crystal; space group; theory; energy of mixing from CaCdAsI and CaCdSbI in the Pmm2 structure [meV/atom]
orthorhombic Ca2Cd2SbAsI2; Fmm2; WC; -0.619